Computed values

| compound | theory | volumetric mass density [g/cm^3] | decomposition energy (negative if stable) [meV per atom] | cohesive energy [eV/atom] | total density of states (TDOS) at EF [per eV per atom] |
|---|---|---|---|---|---|
| cubic Laves phase LaNi2 | r²SCAN | 8.71 | 25 | 4.66 | 0.50 |